DFT results

| compound | space group | system | theory | remark | formation energy per atom [eV per atom] |
|---|---|---|---|---|---|
| Sn3Zn3SeTe5 | P2/m | - | GGA-PBEsol | - | -0.22 |
| Sc3BiN | Pm-3m | - | PET-OMat-S (machine-learned potential) | - | -1.00 |
| AlB5N3P3 | Amm2 | - | HSE | doubtful: it includes the strain energy of another functional's geometry | -0.18 |
| KScIn2Br6 | R3, rhombohedral | 80% unlike-species pairs, R3 ordering | GGA-PBEsol | - | -1.40 |